Simulation summary

compound & case & functional & remark & result \\
\hline
normal Zn-O bond near the interface of a-Al2O3 on a-InGa3Zn2O8 & 0.5 Å into the amorphous InGa3Zn2O8 from interface 2, total charge 0, reaction: Zn-O + H2 → Zn-H + H-O & r²SCAN+rVV10 & one path at one site in one model; the H2 is bound to the site; not checked against measurements & E_TS − E(site⁰) − E(H2, gas) 1.05 eV; final-state energy relative to the isolated neutral site and gas-phase H2 0.89 eV \\
CH3CH(CH3)NC* → CH3CH(CH2)NC* + H* on Ni(111) & - & r²SCAN+rVV10//rev-vdW-DF2 & not checked against measurements & ΔE of reaction with adsorbates at infinite separation 0.34 eV \\